GGA-PBEsol predicts that Mg2Zn2S3Se [P3m1] has a lowest q = 0 optical phonon frequency ν_opt (minus sign if imaginary) of 39.04 cm⁻¹.

GGA-PBEsol predicts that Sr2Ti2As2OF2 [I4/mmm] has a formation energy per atom of -2.45 eV per atom.

GGA-PBE gives ScTiN2 [Pmmn] (+2% uniaxial strain along [010]) a maximum first-shell bond length around scandium of 2.240 Å and an avg. transverse strain ε_T of -0.357 %.

GGA-PBE predicts that Ba2PbHf3O9 [P4/mmm] (-0.75% (110) biaxial strain) has a mean atomic volume of 14.5 Å3/atom.